| Compound | Symmetry | Method | Result |
|---|---|---|---|
| Co3Al2Si4 | P-3m1 | r2SCAN meta-GGA | calculated band gap 0.0 eV |
| La3VSb5 | P6_3/mcm | PBEsol, Reuss's bound at 300 K | Reuss bulk modulus at 300 K by PBEsol 61.8 GPa |
| KSbI4 | C2/m | a calculation of effective masses (r2SCAN on HSE06+D3's structure, without spin-orbit coupling) | mean hole mass 0.65 mₑ; density-of-states mass of the electrons 2.97 mₑ; electron mass in the lightest direction 0.25 mₑ; electron mass in the heaviest direction 11.58 mₑ; electrons' distance to the next band at their edge 0.62 eV; density-of-states mass of the holes 1.26 mₑ |
| CaMg5Sb2As2 | P-3m1 | r2SCAN+rVV10 | volume 24 Å³ per atom |
| Tl5Se2Cl | I4/mcm | HSE06 hybrid DFT | calculated least direct gap 0.35 eV |
| KIn(OH)4 | C2 | r2SCAN meta-GGA | static permittivity 10 |
| ZrZnGa2 | P4/mmm | r2SCAN, harmonic | lowest optical phonon at Γ (negative if imaginary) by r2SCAN 120 cm⁻¹; highest phonon at Γ without the LO shift by r2SCAN 241 cm⁻¹; lowest phonon among the waves that double the cell (negative if imaginary) by r2SCAN 59 cm⁻¹; most imaginary phonon (negative, or 0 if there is none) by r2SCAN 0 cm⁻¹; top of the phonon spectrum by r2SCAN 261 cm⁻¹; mean phonon frequency by r2SCAN 156 cm⁻¹ |
| calcium silicon nitride (CaSiN2) | I-42d | r2SCAN meta-GGA | electronic permittivity by r2SCAN 4.65 |
| CaMgIn | Pnma | r2SCAN meta-GGA | share of sunlight that a flat surface absorbs 38 %; plasmonic quality −ε1/ε2 at 350 nm 0.69; reflectance at 350 nm 56 %; transmittance of daylight through a film 10 nm thick 27 %; contrast of the reflectance between polarisations at 350 nm 4 points; ratio of the second-greatest to the greatest of the three principal plasma energies 0.83 |
| rhombohedral LaOF | R-3m | r2SCAN meta-GGA | net moment 0.0 μB per atom |
| gallium monoxide (GaO) | Pbca | r2SCAN+rVV10 | calculated Kane energy of the transition across the least direct gap 4.48 eV |
| tristrontium tungstate (Sr3WO6) | P2_1/c | r2SCAN meta-GGA | energy of formation -3.0 eV per atom |
| Sc2Zr3O9 | P-1 | r2SCAN meta-GGA | volume 12 Å³ per atom |
| alpha-zirconium nitride iodide | Pmmn | rev-vdW-DF2 | energy of formation -1.5 eV per atom |
| CsRuIrAs2 | P42/mmc | r2SCAN meta-GGA | net moment 0.0 μB per atom |
| TaOs | Pmma | r2SCAN meta-GGA | energy of formation -0.3 eV per atom |